Computed values

a dielectric-dependent hybrid with spin–orbit coupling run on SrZr0.75Hf0.25O3–Ba0.5Ca0.5ZrO3 heterointerface, pseudomorphic on Ca0.5Pb0.5HfO3(001) (remark: this method failed a lab check: barrier for electrons) finished: band offset CBM(Ba0.5Ca0.5ZrO3) − CBM(SrZr0.75Hf0.25O3) = -0.490 eV
r2SCAN+rVV10 with HSE06 band edges run on GaSb(110)/Na2O(110) finished: band offset VBM(GaSb) − VBM(Na2O) = 2.32 eV, band offset CBM(GaSb) − CBM(Na2O) = -0.653 eV
r2SCAN+rVV10 with HSE06 band edges run on RbTmS2(0001) with a NiSi2(111) overlayer (remark: this method failed a lab check: a barrier's change between two metals on one substrate; 4f levels left out) finished: n-type Schottky barrier height = 2.91 eV, p-type Schottky barrier height = 0.277 eV
r2SCAN+rVV10 run on Ag(111)/CsAgO(110), coincidence cell 2 finished: shortest nearest-neighbour distance across the interface = 2.73 angstrom, interface dipole = 2.51 eV
r2SCAN+rVV10 run on Fm-3m Cu(110) on Ia-3 Mg3P2(110) (remark: this method failed a lab check: work of separation) finished: work per unit area to separate the interface into two free surfaces = 1.81 J/m2
r2SCAN+rVV10 run on Cu(110)/RhF3(10-14) finished: shortest nearest-neighbour distance across the interface = 2.03 angstrom, interface dipole = -2.73 eV
r2SCAN+rVV10 run on BN/In2Se3-oct van der Waals heterostructure finished: interlayer binding energy = 14.2 meV Å⁻², interlayer distance = 3.47 angstrom, interface dipole = -0.180 eV
r2SCAN+rVV10 run on In(101) on N-ended TaN(10−12) (tungsten carbide structure) finished: reversible work per unit area to separate the interface into two free surfaces = 1.24 J/m2, work of adhesion (capped at twice the metal surface energy) = 1.03 J/m2, Young's contact angle = 0 deg, interfacial distance = 1.72 angstrom